At the PBEsol level, the cobalt nickel oxide CoNiO2 (No. 10) (remark: doubtful) shows a DOS near EF (about ±0.4 eV) of 0.881 states/eV per atom.
According to PBE, ordered Cd0.75Zn0.25O (No. 2) (chemically ordered, C2/m) has a cell volume per atom of 12.7 Å³ per atom.